First-principles data

Task: estimate the HSE06+D3(BJ) result for Zr2GeBiTe2 (P-4m2).
Answer: calculated VBM–CBM gap 0.0 eV

Q: What does rev-vdW-DF2 give for Ti2W2S5Se3 (P3m1)?
A: The density of states within about 0.4 eV of the Fermi energy is 0.400 states/eV per atom.

Task: estimate the AM05 result for Nb2MoRu4Ag (P4/mmm) (-3% biaxial strain in the (001) plane).
Answer: atomic volume 15 Å³ per atom

Q: What does PBEsol give for BaSiCl6 (Fm-3m)?
A: The E_f is -1.5 eV per atom.

Task: estimate the PBEsol result for NbLu2YO7 (Cmcm) (on the lattice of LaLu2NbO7) (remark: doubtful).
Answer: electron effective mass 1.63 m₀

Task: estimate the r2SCAN+rVV10 result for Sn2NbS5Se (P3m1) (-1.5% uniaxial strain along [11-20]).
Answer: density of states within about 0.2 eV of the Fermi energy 0.255 states/eV per atom, E_strain 2.159 meV/atom and σ (uniaxial, tension positive) -2.052 GPa

Task: estimate the PBEsol result for SnInAl2Cu2Sc2 (Cmmm) (+1.5% biaxial strain in the (100) plane).
Answer: atomic volume 18 Å³ per atom

Task: estimate the MS-B86bl result for ErSeI (Pmmn) (remark: not the ground state).
Answer: calculated VBM–CBM gap 0.0 eV

Task: estimate the HISS+SOC result for W7Nb (P4/mmm) (at 4 GPa).
Answer: atomic volume 16 Å³ per atom

Q: What does LDA give for CaK2H4 (I4/mmm)?
A: The G_Hill is 16.25 GPa, the Young's modulus (Voigt–Reuss–Hill average) is 39.64 GPa, the C11 is 53.12 GPa, the C12 is 7.38 GPa and the C13 is 10.64 GPa.

Task: estimate the r2SCAN result for Zr2Ti2Fe2As3 (Amm2).
Answer: calculated VBM–CBM gap 0.0 eV

Q: What does PET-MAD-S 1.6 (machine-learned potential) give for AlHf4C2Se (P-6m2) (+0.75% biaxial strain in the (0001) plane)?
A: The atomic volume is 16 Å³ per atom.